{"formula": "Ga2Al2SiO8", "sg": "C2/m", "case": "(001) surface, 14.9 Å film", "xc": "MACE-MPA-0+D3(BJ) (machine-learned potential)", "surface energy per unit area [J/m^2]": 1.71}
{"formula": "SnPtS2Se2", "sg": "P3m1", "case": "neutral Se-on-Sn antisite, 24-atom cell, from the pure elements", "xc": "MACE-MPA-0+D3(BJ) (machine-learned potential)", "defect formation enthalpy ΔH_f [eV]": 2.29}
{"formula": "InGa3PSb3", "sg": "Cm", "xc": "MACE-MPA-0 (machine-learned potential)", "atomic volume [Å3/atom]": 29.0}
{"formula": "As2 Ga2 In1 Sb1", "sg": "P3m1", "xc": "DFT (LDA)", "electronic DOS in a window of about ±0.4 eV centered on the Fermi energy [states/eV per atom]": 0.049}
{"formula": "Cl1 K1 O3", "case": "film with its surfaces parallel to the (010) planes, ca. 11 Å thick, outermost oxygen exchanged for selenium", "xc": "PBEsol+D3(BJ)", "VBM depth below vacuum [eV]": 5.93}
{"formula": "Al2 As1 In1 P2", "sg": "P3m1", "case": "sulfur-on-phosphorus substitution (S_P) (next to 4 Al), on 1 of 8 sublattice sites", "xc": "DFT (PBEsol)", "substitution energy E_sub [eV]": 0.16}
{"formula": "Na2LiGaAs2", "sg": "Cmce", "case": "(110) surface, 13.9 Å film", "xc": "DFT (PBEsol)", "remark": "doubtful: it includes the strain energy of another functional's geometry", "surface energy per unit area [J/m^2]": 0.56}
{"formula": "Cd1 O4 Si1 Zn1", "sg": "Imma", "xc": "MACE-MPA-0 (machine-learned potential)", "ΔH_f [eV/atom]": -1.92}
{"formula": "fluorite ThO2", "case": "fluorine-on-oxygen substitution (F_O), on 1 of 16 sublattice sites", "xc": "rev-vdW-DF2", "total magnetization of the cell [μ_B]": 0.999, "maximum spin magnetic moment on a single atom [μ_B]": 0.069}
{"formula": "Ag1 Cu3 Hf2 Sc2", "sg": "I4mm", "xc": "LAK", "electronic DOS in a window of about ±0.4 eV centered on the Fermi energy [states/eV per atom]": 0.847}
{"formula": "F1 N1 Sr2", "sg": "R-3m", "xc": "DFT (PBE)", "cell length a [Å]": 3.790, "c [Å]": 18.71, "ρ [g/cm^3]": 4.457, "average nearest-neighbour interatomic distance [Å]": 2.637, "minimum distance between any two atoms [Å]": 2.583}
{"formula": "Ge1 I3 K1", "sg": "R3m", "xc": "DFT (r2SCAN)", "cell length a [Å]": 8.283, "c [Å]": 11.26, "ρ [g/cm^3]": 3.667, "average nearest-neighbour interatomic distance [Å]": 2.933, "mean separation ⟨d⟩ between potassium and its 12 closest neighbors [Å]": 4.298}
{"formula": "diamond-cubic Ge", "sg": "Fd-3m", "xc": "WC", "Poisson's ratio (Hill)": 0.222, "longitudinal sound speed in the polycrystalline material [km s⁻¹]": 4.982, "isotropic aggregate V_S [km s⁻¹]": 2.977, "Debye temperature derived from elastic moduli [K]": 344.8, "experiment": "Poisson's ratio = 0.278 (close to -s12/s11, cube-axis value), longitudinal speed of sound = 5400 m/s, transverse speed of sound = 3.26 km/s, Debye temperature = 366 K"}
{"formula": "Ga1 Ge2 Sb1 Te5", "sg": "P3m1", "xc": "rSCAN", "remark": "doubtful: the average over energy may be far from the value at the Fermi level itself, and can even change the other way", "electronic DOS in a window of about ±0.4 eV centered on the Fermi energy [states/eV per atom]": 0.298}
{"formula": "Al2 Au1 Cu1", "sg": "P21/m", "xc": "RPBE", "electronic DOS in a window of about ±0.2 eV centered on the Fermi energy [states/eV per atom]": 0.231}
{"formula": "CsHClF", "sg": "Ima2", "case": "(010) surface, 6.9 Å film", "xc": "DFT (PBEsol)", "calculated energy gap [eV]": 5.14}
{"formula": "Al1 Ga1 O3", "sg": "Cm", "case": "neutral oxygen vacancy (V_O) (next to 3 Al), 30-atom host supercell, chemical potentials taken from the elemental phases", "xc": "DFT (r2SCAN)", "defect formation enthalpy ΔH_f [eV]": 7.08}
{"formula": "Al12 Nb1 Ti1 W2", "sg": "Fmmm", "case": "mercury-on-aluminum substitution (Hg_Al) (next to 8 Al, 1 Nb, 1 Ti and 2 W), on 1 of 24 sublattice sites", "xc": "DFT (PBEsol)", "substitution energy E_sub [eV]": 0.75}
{"formula": "Br2 Pb1", "case": "antimony-on-lead substitution (Sb_Pb) in a sheet, with 25% antimony", "xc": "DFT (r2SCAN)", "E_vac − E_CBM [eV]": 4.65}
{"formula": "CaMgGe", "sg": "F-43m", "case": "(110) surface, 14.4 Å film", "xc": "HSE06@PBE", "calculated minimum direct band gap [eV]": 1.204}
{"formula": "CoGe", "case": "(100) film, about 11 Å thick, with Ni for the outermost Co", "xc": "DFT (PBEsol)", "average nearest-neighbour interatomic distance [Å]": 2.348, "vertical distance between the top and bottom atoms [Å]": 10.07, "distance from a substituted site to the nearest host atom in the film [Å]": 2.310}
{"formula": "(11-20) La1 Li3 P1 Sb1 surface", "sg": "P3m1", "case": "8.9 Å thick film", "xc": "hybrid DFT (HSE06)", "calculated minimum direct band gap [eV]": 1.430}
{"formula": "Co3 Fe2 Ni3", "sg": "Pmmm", "xc": "DFT (PBE)", "electronic DOS in a window of about ±0.4 eV centered on the Fermi energy [states/eV per atom]": 0.885, "spin polarisation in the vicinity of the Fermi level [%]": -53.37, "maximum spin magnetic moment on a single atom [μ_B]": 2.726}
{"formula": "(010) Cu1 Li2 O2 surface", "sg": "Immm", "case": "7.4 Å thick film", "xc": "DFT (PBE)", "remark": "doubtful", "magnetic moment [μB/atom]": 0.20}